DFT results

Calculations on interstitial vanadium diffusion in CuAu-I ordered In₀.₅Ga₀.₅As (an ordered alloy, path: the lowest for long-range travel within one plane, charge +2) with r2SCAN (remark: an unconfirmed saddle; not checked against measurements) yield an activation energy for migration under hydrostatic strain, volume change -1.5% of 1.115 eV, an activation energy for migration under hydrostatic strain, volume change +1.5% of 0.961 eV, an Em at -2% biaxial (001) in-plane strain of 1.110 eV, an Em at +2% biaxial (001) in-plane strain of 0.950 eV, an Em under uniaxial stress along [100] (tetragonal axes) at -1% strain, most favourable orientation of 1.063 eV and an Em under uniaxial stress along [100] (tetragonal axes) at +1% strain, most favourable orientation of 1.026 eV.